First-principles data

crystal & system & method & remark & result \\
\hline
reaction Ru(CH3)Cp(CO)2* + O* → Ru(CH2)Cp(CO)2* + OH* on Ru(0001) & - & optB88-vdW//rev-vdW-DF2 & this method puts whole depositions too far uphill & reaction energy at infinite separation of the adsorbed species 0.17 eV \\
CH$_{3}$CH(C)NC(CH$_{3}$)N* → CH$_{3}$C(N)N* + CH$_{3}$CHC* on Co(0001) & - & RPBE//rev-vdW-DF2 & not checked against measurements & reaction energy at infinite separation of the adsorbed species 0.06 eV \\
otherwise H-terminated Si(110) & reaction Ge2H6(g) → Ge2H5* + H* (dissociative adsorption) at two bonded surface atoms (bare Si and bare Si), 1.25 nm² cell & HSE06-D3(BJ)//r2SCAN+rVV10 with a CCSD(T) cluster correction & not checked against measurements; other bonds change too; the product isn't quite the equation's & product energy referenced to the separated reactants -1.40 eV \\
the reaction AlF3* → AlF2* + F* on W(110) & - & optB88-vdW//rev-vdW-DF2 & this method puts whole depositions too far uphill & reaction energy at infinite separation of the adsorbed species 0.53 eV \\
reaction ScCp2* + Al(CH3)2Cl2* → Sc(CH3)Cp2* + Al(CH3)Cl2* on Al/Sc-terminated Al3Sc(111) & - & optB88-vdW//rev-vdW-DF2 & this method puts whole depositions too far uphill & reaction energy at infinite separation of the adsorbed species -0.01 eV \\
Nb(110) with 0.8 Br per nm² on its terrace & etch step *NbBr + *Br → NbBr2(g) (the Nb is an adatom, and takes Br from the terrace), 1.23 nm² cell & r2SCAN+rVV10 & not checked against measurements & ΔE$_{r}$ for forming the adsorbed products, before they desorb 0.04 eV \\
the reaction Mo(C2H5)F4* → Mo(C2H4)F4* + H* on Mo(110) & - & optB88-vdW//rev-vdW-DF2 & this method puts whole depositions too far uphill & reaction energy at infinite separation of the adsorbed species -0.73 eV \\
amorphous Si$_{40}$C$_{44}$H$_{60}$ (SiC:H, [H] = 42 at.%) & reaction Si-Si + HCl → Si-Cl + H-Si of one molecule with one Si-Si bond, at one 2.39 Å bond picked as typical, with the attacked Si bonded to 2 C and 2 Si, and the leaving Si to 1 H, 2 C and 1 Si at angles of 98°, 116° and 116° to the bond & r2SCAN on r2SCAN+rVV10 geometries & the same calculation in r2SCAN+rVV10 missed its lab check on reaction energies; the glass is a bond-switching model & energy change on reaction, starting from the free gas and the gas-free glass (negative when favoured) -0.31 eV \\